Calculated properties

Al2Cu3Y in P6/mmm, neutral Cu vacancy defect (Vac_Cu), 36-atom cell, μ_i = μ_i(pure element) / PET-MAD-S 1.6 (machine-learned potential) / defect formation energy: 1.46 eV
AlCuFeTi in F-43m, neutral Cu-on-Ti antisite defect (Cu_Ti), 32-atom cell, μ_i = μ_i(pure element) / PET-OMat-S (machine-learned potential) / defect formation energy: 0.90 eV
Sc3InAl2N6 in Cm, neutral Al-on-Sc antisite (site 3 of 3), 36-atom cell, from the pure elements / r²SCAN / defect formation energy: 1.99 eV
WLiNa3O5 in P-1, neutral O vacancy defect (Vac_O) (site 4 of 5), 40-atom cell, μ_i = μ_i(pure element) / PBEsol / defect formation energy: 5.54 eV
Hf4TaSSe9 in P1, neutral Se vacancy (site 9 of 9), 30-atom cell, from the pure elements / PET-OMAD-S (machine-learned potential) (remark: doubtful: it includes the strain energy of another functional's geometry) / defect formation energy: 3.03 eV
Al3NiNb2 in P6_3/mmc, neutral Al vacancy defect (Vac_Al), 36-atom cell, μ_i = μ_i(pure element) / r2SCAN+rVV10 (remark: doubtful: it includes the strain energy of another functional's geometry) / defect formation energy: 3.48 eV
Mg2SeI2, neutral Se vacancy defect (Vac_Se) in a sheet, 35-atom cell, μ_i = μ_i(pure element) / SevenNet-0 (machine-learned potential) / defect formation energy: 2.14 eV
Sc3RhPd2Ga3 in P-62m, neutral H interstitial, 27-atom cell, from the pure elements / SG4 (remark: doubtful: it includes the strain energy of another functional's geometry) / defect formation energy: -0.11 eV
NbHf4C2N3 in I4mm, neutral C vacancy defect (Vac_C) (next to 2 Hf and 4 Nb), 50-atom cell, μ_i = μ_i(pure element) / HSE06 (remark: doubtful: it includes the strain energy of another functional's geometry) / defect formation energy: 0.75 eV
MgZr2Ti in P4/mmm, neutral Ti interstitial, 36-atom cell, from the pure elements / r2SCAN+D3(BJ) (remark: doubtful: it includes the strain energy of another functional's geometry) / defect formation energy: 1.89 eV
InYSe3 in R3c, neutral Y vacancy defect (Vac_Y), 30-atom cell, μ_i = μ_i(pure element) / optB86b-vdW (remark: doubtful: it includes the strain energy of another functional's geometry) / defect formation energy: 6.44 eV
MoTa3AsP3 in Amm2, neutral Ta vacancy defect (Vac_Ta) (next to 2 As and 4 P), 24-atom cell, μ_i = μ_i(pure element) / r2SCAN+SOC (remark: doubtful: it includes the strain energy of another functional's geometry) / defect formation energy: 3.61 eV